DFT results

Task: estimate the GGA-PBEsol result for MnYC2 (P6_3/mmc, no. 194).
Answer: calculated band gap 0.0 eV

Task: estimate the BLYP result for LaZrCu (Cmcm) (remark: doubtful: it includes the strain energy of another functional's geometry).
Answer: heat of formation -0.1 eV/atom

Task: estimate the LAK result for a neutral Os-on-Sb antisite in NbOsSb (F-43m) (24-atom cell, from the pure elements) (remark: doubtful: it includes the strain energy of another functional's geometry).
Answer: defect formation enthalpy ΔH_f 3.3 eV

Q: What does r²SCAN+D3(BJ) give for neutral V_Cu in CuMgKS2 (P2/c, no. 13) (40-atom cell, chemical potentials of the pure elements) (remark: doubtful: it includes the strain energy of another functional's geometry)?
A: The defect formation enthalpy ΔH_f is 1.4 eV.

Task: estimate the r²SCAN result for In_Sn (site 2 of 2) in Sn3Ag2Se8 (C2/m, no. 12) (1/6 substitution).
Answer: a-axis lattice constant 12.95 angstrom, unit-cell parameter b 7.651 angstrom, c 6.986 angstrom, average bond length at the dopant site (6 nearest neighbors) 2.745 angstrom and change in cell volume per atom 0.147 %

Task: estimate the r²SCAN result for a sheet of Zr3S2Se4.
Answer: a-axis lattice constant 3.772 angstrom, unit-cell parameter b 19.58 angstrom and thickness d from the bottommost to the topmost atom 3.205 angstrom

Task: estimate the PET-MAD-S 1.6 (machine-learned potential) result for AuPtMg2Ba (I4mm, no. 107).
Answer: heat of formation -0.8 eV/atom

Task: estimate the HSE result for the (110) facet of Pt4RhV5 (P4/mmm, no. 123) (d_slab = 7.6 Å).
Answer: work function φ 4.8 eV

Task: estimate the rVV10 result for vanadium incorporated on the niobium sublattice (site 1 of 2) in WNbS4 (Cm, no. 8) (1/6 substitution).
Answer: energy of substitution 0.5 eV

Q: What does HSE give for Pd5TiZr2 (I4/mmm, no. 139)?
A: The calculated band gap is 0.0 eV.

Task: estimate the MACE-MPA-0+D3(BJ) (machine-learned potential) result for the (100) facet of AgLi2AsS4 (I-42m, no. 121) (d_slab = 11.1 Å).
Answer: surface energy per unit area 0.7 J/m2

Q: What does PET-MAD-S 1.6 (machine-learned potential) give for TaTiSi (P4/nmm, no. 129)?
A: The mean atomic volume is 16 Å³/atom.

Task: estimate the MACE-MPA-0+D3(BJ) (machine-learned potential) result for RbCdIrCl6 (P312).
Answer: heat of formation -1.2 eV/atom

Task: estimate the SevenNet-l3i5 (machine-learned potential) result for P_N (site 2 of 2) in InHf4N3 (P6_3/mmc, no. 194) (1/18 substitution).
Answer: energy of substitution 1.4 eV

Q: What does r²SCAN give for CaCu2O3 (Pmmn)?
A: The electronic density of states near the Fermi level (within about 0.4 eV) is 0.278 states/eV per atom.

Q: What does rev-vdW-DF2 give for kesterite CZTSe (I-4, no. 82)?
A: The calculated largest eigenvalue gap in the neighborhood of the Fermi level is 0.313 eV and the calculated gap between the highest occupied and lowest unoccupied levels is 0.038 eV.
Experiment gives it a band gap of 1.0 eV (kesterite, approximate value).